When Rh4Pt [I4/m] is calculated with hybrid DFT (HSE06), the elastic constant C33 is 452.3 GPa, the elastic constant C44 is 178.2 GPa, the Hill-averaged Poisson ratio is 0.277, the polycrystalline longitudinal sound velocity is 5.809 km/s, the S-wave velocity of the polycrystalline material is 3.224 km/s and the ΘD (elastic) is 445.7 K.
We ran rev-vdW-DF2 on PtSSe [P6_3mc] and found that its elastic constant C33 is 36.72 GPa, its elastic constant C44 is 15.96 GPa and its Hill-averaged Poisson ratio is 0.264.
We ran hybrid DFT (HSE06) on Sc4AsSe3 [I4/mmm] and found that its elastic constant C33 is 183.7 GPa, its elastic constant C44 is 35.34 GPa, its Hill-averaged Poisson ratio is 0.264, its polycrystalline longitudinal sound velocity is 5.560 km/s, its S-wave velocity of the polycrystalline material is 3.148 km/s and its ΘD (elastic) is 382.7 K.
We ran DFT (PBEsol) on AlGaAu2Sr [I-4m2] and found that its elastic constant C33 is 107.5 GPa, its elastic constant C44 is 34.01 GPa, its Hill-averaged Poisson ratio is 0.362, its polycrystalline longitudinal sound velocity is 3.517 km/s, its S-wave velocity of the polycrystalline material is 1.638 km/s and its ΘD (elastic) is 198.8 K.
We ran HISS on Ga3LaMg4 [P4/mmm] and found that its elastic constant C33 is 106.0 GPa, its elastic constant C44 is 41.20 GPa, its Hill-averaged Poisson ratio is 0.207, its polycrystalline longitudinal sound velocity is 5.096 km/s, its S-wave velocity of the polycrystalline material is 3.096 km/s and its ΘD (elastic) is 359.8 K.
When RuTi7 [I4/mmm] is calculated with DFT (PBEsol), the elastic constant C33 is 175.8 GPa, the elastic constant C44 is 20.83 GPa, the Hill-averaged Poisson ratio is 0.385, the polycrystalline longitudinal sound velocity is 5.575 km/s, the S-wave velocity of the polycrystalline material is 2.410 km/s and the ΘD (elastic) is 322.8 K.
When Sc4AuAg2Al [R-3m] is calculated with DFT (r2SCAN), the elastic constant C33 is 172.7 GPa, the elastic constant C44 is 34.06 GPa, the Hill-averaged Poisson ratio is 0.327, the polycrystalline longitudinal sound velocity is 4.672 km/s, the S-wave velocity of the polycrystalline material is 2.371 km/s and the ΘD (elastic) is 292.9 K.
When COTe [R3m] is calculated with PBEsol+D3(BJ), the elastic constant C33 is 47.17 GPa, the elastic constant C44 is 4.18 GPa and the Hill-averaged Poisson ratio is 0.230.
When FeRuCaP2 [I-4m2] is calculated with DFT (r2SCAN), the elastic constant C33 is 84.92 GPa, the elastic constant C44 is 75.27 GPa, the Hill-averaged Poisson ratio is 0.177, the polycrystalline longitudinal sound velocity is 6.039 km/s, the S-wave velocity of the polycrystalline material is 3.784 km/s and the ΘD (elastic) is 499.2 K.
When Lu3O [P6_322] is calculated with DFT (r2SCAN), the elastic constant C33 is 146.3 GPa, the elastic constant C44 is 51.08 GPa, the Hill-averaged Poisson ratio is 0.243, the polycrystalline longitudinal sound velocity is 3.640 km/s, the S-wave velocity of the polycrystalline material is 2.120 km/s and the ΘD (elastic) is 253.9 K.
When BiGaNi2Hf2 [P-4m2] (in the Hf2Pt2GaBi lattice) is calculated with DFT (PBEsol), the elastic constant C33 is 139.1 GPa, the elastic constant C44 is 48.20 GPa, the Hill-averaged Poisson ratio is 0.198, the polycrystalline longitudinal sound velocity is 3.646 km/s, the S-wave velocity of the polycrystalline material is 2.237 km/s and the ΘD (elastic) is 268.2 K.
We ran DFT (PBEsol) on Al3MoC4 [R-3m] (on the lattice of Ti3MoC4) and found that its elastic constant C33 is 386.2 GPa, its elastic constant C44 is 76.04 GPa, its Hill-averaged Poisson ratio is 0.300, its polycrystalline longitudinal sound velocity is 8.364 km/s, its S-wave velocity of the polycrystalline material is 4.470 km/s and its ΘD (elastic) is 691.5 K.
When BiHfMg [P4/nmm] is calculated with DFT (PBEsol), the elastic constant C33 is 137.8 GPa, the elastic constant C44 is 24.82 GPa, the Hill-averaged Poisson ratio is 0.283, the polycrystalline longitudinal sound velocity is 3.478 km/s, the S-wave velocity of the polycrystalline material is 1.913 km/s and the ΘD (elastic) is 222.0 K.
When magnesium indium sulfide (MgIn2S4) [R-3m] is calculated with HSE06+D3, the elastic constant C33 is 32.68 GPa, the elastic constant C44 is 8.80 GPa and the Hill-averaged Poisson ratio is 0.270.
When AlAgMg2Te4 [I-42m] is calculated with vdW-DF-cx, the elastic constant C33 is 50.22 GPa, the elastic constant C44 is 16.27 GPa, the Hill-averaged Poisson ratio is 0.367, the polycrystalline longitudinal sound velocity is 3.611 km/s, the S-wave velocity of the polycrystalline material is 1.655 km/s and the ΘD (elastic) is 174.5 K.
When Pt2Pb3 [P-3m1] is calculated with DFT (LDA), the elastic constant C33 is 97.89 GPa, the elastic constant C44 is 22.63 GPa, the Hill-averaged Poisson ratio is 0.415, the polycrystalline longitudinal sound velocity is 2.778 km/s, the S-wave velocity of the polycrystalline material is 1.061 km/s and the ΘD (elastic) is 125.6 K.
We ran DFT (r2SCAN) on Al3RhZn2 [R-3m] (P = 10 GPa) and found that its elastic constant C33 is 302.1 GPa, its elastic constant C44 is 73.53 GPa, its Hill-averaged Poisson ratio is 0.303, its polycrystalline longitudinal sound velocity is 6.360 km/s, its S-wave velocity of the polycrystalline material is 3.380 km/s and its ΘD (elastic) is 464.0 K.
We ran DFT (r2SCAN) on Tl2PdIr2FeTi2 [P-4m2] and found that its elastic constant C33 is 261.3 GPa, its elastic constant C44 is 87.33 GPa, its Hill-averaged Poisson ratio is 0.333, its polycrystalline longitudinal sound velocity is 4.536 km/s, its S-wave velocity of the polycrystalline material is 2.268 km/s and its ΘD (elastic) is 301.9 K.
When Be2ZnSe2Te [I-4m2] is calculated with DFT (PBEsol), the elastic constant C33 is 105.6 GPa, the elastic constant C44 is 50.18 GPa, the Hill-averaged Poisson ratio is 0.256, the polycrystalline longitudinal sound velocity is 4.899 km/s, the S-wave velocity of the polycrystalline material is 2.805 km/s and the ΘD (elastic) is 339.4 K.
We ran DFT (PBEsol) on Rb2MnI4 [I4/mmm] (remark: not the ground state) and found that its elastic constant C33 is 27.56 GPa, its elastic constant C44 is 2.70 GPa, its largest local magnetic moment (spin contribution) is 4.339 μ_B, its magnetocrystalline anisotropy energy (positive for an easy axis) is -0.034 meV per atom, its E_MCA/V (easy axis positive) is -0.132 MJ/m³ and its M_orb for the most magnetic atomic species is 0.022 μ_B.